NbSi2(10-12) surface reaction Si3H8* → SiH3SiHSiH3* + H* (Si-terminated slab, 13.7 at./nm² of preadsorbed Si), 1.53 nm² cell by RPBE//rev-vdW-DF2 (remark: not checked against measurements; the layer has a lower arrangement that the search missed) → ΔE_r (each adsorbed species calculated separately) -0.97 eV
otherwise H-terminated diamond (110) surface, reaction SiH2(g) → SiH2* (addition to dangling bonds; one Si atom bonds to the bare site) at a bare C atom, a neighbouring C bears H, 1.07 nm² cell by r²SCAN+rVV10 (remark: not checked against measurements; a structure isn't fully relaxed) → reaction energy from separated reactants to product -2.37 eV
reaction Al(EtCp)(CH3)2* → Al(CH3)2* + (EtCp)* on Al/Ru-terminated RuAl(110) by r²SCAN+rVV10//rev-vdW-DF2 (remark: this method puts whole depositions too far uphill; an adsorbate's ring lies on the surface, and has nearly left its metal; the slab's lower magnetic state isn't used) → ΔE_r (each adsorbed species calculated separately) -0.41 eV
otherwise hydrogen-terminated Ge(001) 2x1 surface, reaction SnH2* → Sn* + H2(g) (elimination from an adsorbed fragment; the group's H leaves with one of its own H atoms) bridging neighbouring atoms of two dimers in one row (Ge and Ge), 2.56 nm² cell by HSE06-D3(BJ)//r²SCAN+rVV10 with a ωB97M-V cluster correction (remark: not checked against measurements) → ΔE_rxn (separated products) 0.15 eV, pre-desorption reaction energy (to adsorbed products) 0.41 eV